Calculated properties

HSE06@PBE predicts that the (0 1 0) facet of Bi₃SbS₃Te₃ in Cm (film thickness 4.2 Å) has an EA of 3.19 eV.

LAK predicts that a Hf-on-Ta substitution in ordered LiTa₀.₅Nb₀.₅O₃ in R3 (1 out of 4) has a total magnetic moment per cell of 1 μB and a maximum local spin moment of 0.152 μB.

SevenNet-l3i5+D3(BJ) (machine-learned potential) predicts that the (112̄0) facet of zinc germanium nitride in R3m (film thickness 4.8 Å) has a surface energy σ of 1.62 J/m2.

MACE-MPA-0 (machine-learned potential) predicts that ordered In₀.₅Al₁.₅O₃ in R3 has a V/N of 9.7 Å³/atom.

PBE gives the (1 1 0) facet of Ni₃Zn₂Ga in P4/mmm (film thickness 5.9 Å) an electron work function of 4.60 eV.

PBEsol+D3(BJ)+SOC predicts that the (0 0 1) facet of indium in I4/mmm (film thickness 14.0 Å) has a D(E) averaged from about 0.2 eV below to about 0.2 eV above EF of 0.502 states/eV per atom.

PBEsol predicts that a P-on-Sn substitution in SnGe₄Si in P3m1 (1 out of 4) (remark: doubtful) has a D(E) averaged from about 0.4 eV below to about 0.4 eV above EF of 0.154 states/eV per atom.

PBEsol predicts that a thin (010)-oriented layer of PdNiSi₂ (~12 Å thick, indexed on the ordered crystal's axes, outermost Pd replaced by Ru) has an electron work function of 4.34 eV.

MACE-MPA-0 (machine-learned potential) predicts that the (1 1 0) facet of NiCu in P4/nmm (film thickness 3.5 Å) has a surface energy σ of 1.82 J/m2.

PBEsol gives lonsdaleite (carbon) in P6₃/mmc a calculated lowest direct band-gap energy E_dir of 4.940 eV. Measurements on C (diamond) find a smallest direct gap of 7.3 eV (E0' transition).

r2SCAN gives Nb₂RuPt in P4/mmm an a-axis length of 2.881 angstrom, a unit-cell parameter c of 7.717 angstrom, a D_calc of 12.49 g/cm³, a nearest-neighbor distance averaged over all atoms of 2.767 angstrom and a minimum interatomic distance of 2.729 angstrom.

PBE gives an ultrathin sheet of ordered W₀.₅Mo₀.₅Te₂ in C2/m (1-layer slab) a direction-averaged hole mass mh (harmonic mean) of 0.546 m₀.

LDA gives a neutral C vacancy in Ge7C in C2/m (32-atom cell, C-rich) (remark: doubtful: it includes the strain energy of another functional's geometry) a formation energy of -0.85 eV.

LDA gives Al2InAs3 in Cmc21 (remark: doubtful: it includes the strain energy of another functional's geometry) a ΔE_mix vs. P3m1 InAs and P3m1 AlAs of -1.804 meV atom⁻¹.

r2SCAN predicts that a F-on-O substitution (site 6 of 6) in ordered In₀.₅Ga₁.₅O₃ in Cm (1 out of 18) has a substitutional energy of 0.58 eV.

PET-OMat-S (machine-learned potential) gives BaFe₂Al₉ in P6/mmm a formation energy of -0.32 eV/atom.